DFT results

Cu₂ZnGaS₄ [I4̄2m, No. 121]; r2SCAN; reflectivity (450 nm) 17 %; reflectivity (550 nm) 11 %; reflectivity (633 nm) 12 %; reflectivity (650 nm) 11 %